DFT results

CaPt5 (space group P6/mmm)
functional: revPBE
density of states within about 0.2 eV of the Fermi level: 0.632 states/eV per atom

YSi2 (space group R-3m), on the lattice of CaSi2
functional: GGA-PBEsol
remark: doubtful
Drude plasma energy (in the basal plane): 4.599 eV

AlB2-type ScB2 (space group P6/mmm), +1.5% shear strain between [11-20] and [1-100]
functional: r²SCAN
density of states within about 0.2 eV of the Fermi level: 0.281 states/eV per atom
mean Fermi velocity: 6.303 10⁵ m/s
Drude plasma energy (mean over directions): 5.605 eV
resistivity times mean free path, ρλ (mean over directions): 10.43 10⁻¹⁶ Ω m²
energy relative to the unstrained cell: 1.659 meV/atom
shear stress: 3.521 GPa

Ca2PdO3 (space group Immm)
functional: CHGNet 0.3.0 (machine-learned potential)
volume: 13.6 Å³/atom

ordered Ga0.5Al0.5N (space group R-3m)
functional: HSE06@PBE
calculated smallest direct gap: 4.158 eV

CSi3 (space group P3m1)
functional: GFN1-xTB (tight binding)
volume: 16.3 Å³/atom

AlBN2 (space group P-4m2), -1% biaxial strain in the (110) plane
functional: PBEsol on HSE06 bands+SOC
electron mobility at 300 K (mean over directions): 668.9 cm²/(V s)
electron mobility at 300 K (in the strained plane, on average): 605.4 cm²/(V s)
electron mobility at 300 K (normal to the strained plane): 795.9 cm²/(V s)
hole mobility at 300 K (mean over directions): 114.5 cm²/(V s)
hole mobility at 300 K (in the strained plane, on average): 114.6 cm²/(V s)
hole mobility at 300 K (normal to the strained plane): 114.3 cm²/(V s)

rutile SnO2 (space group P42/mnm)
functional: mBJ
hole mass (harmonic mean over directions): 1.730 m_e